[LAK on r²SCAN geometries] a-InGaZnO4 (cooling rate 270 K/ps), O atom (bonded to 3 In and 1 Ga; to 2 In and 1 Ga without the defect; 3.55 Å from the defect) at an O vacancy holding one H (charge -1; as H on metal; the missing O was bonded to 2 In and 2 Zn; nearest metals Zn at 1.9 Å, In at 2.0 Å, In at 2.5 Å, Zn at 2.8 Å and In at 3.5 Å) (remark: such values missed their lab check; a learned potential made the glass; metals trap two of the electrons, and in HSE06 such forms are almost never as stable as charge +1; includes a lasting rearrangement of the glass; the sign means little, as η is near 1): ¹⁷O quadrupolar coupling constant C_Q = -3.32 MHz
[r2SCAN] quartz (silicon(IV) oxide) (P3221, no. 154), silicon-site zinc (Zn_{Si}), total magnetic moment 1 μB for q = +1 and 0 μB for q = 0, metastable configuration at q = +1 (remark: it has rearranged away from the named sites; the same atoms are lower as another defect; the spin is unsure; one vibration describes it poorly; from an extrapolated curve; such barriers missed their lab check, and real ones can be far lower): Eb,p (classical, CC diagram, q = 0 before capture) = 0.13 eV, Marcus barrier for valence-band hole capture by the 0 charge state = 0.12 eV
[HSE06//r²SCAN+rVV10] chlorine-terminated (100) surface of Si0.5Ge0.5 in the 2×1 reconstruction, each dimer atom singly capped, following adsorption of 6.5 oxygen atoms per square nanometer, removal of one surface atom as SiCl(g), 1.23 nm² surface cell (remark: not checked against measurements; a rebuilt layer, which a real surface needn't reach; an upper bound; one random arrangement of the alloy): energy required for removal at the least strongly held site found, any ligands being taken from the surface = 4.75 eV
[scalar-relativistic ωB97M-V] an isolated pair of neutral Ti and Tl atoms, lowest electronic state found, head-on collision, by centre-of-mass energy (remark: not checked against measurements): distance of closest approach at 300 eV = 0.886 angstrom, distance of closest approach at 1000 eV = 0.649 angstrom, distance of closest approach at 3000 eV = 0.4616 angstrom
[r2SCAN] Pca2₁ ZrO2 with In on 12.5% and Ta on 12.5% of the cation sites, zero stress, one Zr24In4Ta4O64 special quasirandom structure (SQS) (remark: not checked against measurements): BH = 176 GPa, shear modulus (Voigt–Reuss–Hill average) = 97 GPa
[r2SCAN] m-zirconium oxide, zirconium-site ruthenium (Ru_{Zr}), spin magnetic moments of 3 and 2 μB in charge states +1 and 0, respectively (remark: such values missed their lab check): PL FWHM (0 K, electron capture, initial charge +1) = 0.50 eV
[PBEsol ΔSCF on r²SCAN geometries] HfZrO4 (Pc), Ga on Hf's site next to Si on Hf's site, polar orthorhombic phase, Hf and Zr in alternate (001) planes, charge -1, atom: Ga with 6 O at 1.93 to 2.07 Å, part of the defect (remark: such values missed their lab check, which had only other elements): Ga 2p core-level binding energy shift relative to substitutional Ga on the Hf site in charge state -1 = -0.02 eV
[ωB97X-D3(BJ)] the transition state of the gas-phase abstraction VCl4 + H → VCl3 + HCl, triplet path: imaginary frequency magnitude = 1008 1/cm, Hirshfeld group charge Q of the atoms originating from the first reactant = -0.04 e, net unpaired spin population on the atoms from the first reactant = 1.27